DFT results

formula, case, method, Si(central)–N(leaving) Wiberg index, partial charge on the central Si from IAO population analysis [e], q_IAO(leaving N) [e], Wiberg bond order (WBO) of the forming silicon–oxygen bond
the first transition state in the aqueous cleavage of the Si-N bond of Si(NH2)2(OH)-NHSiH3 (a cluster model of silicon nitride) by OH⁻ with N(CH3)4⁺, "3 further explicit waters, etchant at 1 mol/L, its parts already together, associative path; at this point: Si-O forms", ωB97M-V/SMD//B3LYP-D4, 0.71, 1.75, -1.19, 0.16